Calculated properties

Ba1 Mg1 O5 Tb2 (Pnma) was studied in r2SCAN meta-GGA, where its atomic volume equals 13.9 Å³/atom.